First-principles data

At the PBE level, Ti<sub>2</sub>Ga intermetallic (P6<sub>3</sub>/mmc) shows a ρ × λ parallel to the c axis of 6.266 10⁻¹⁶ Ω m².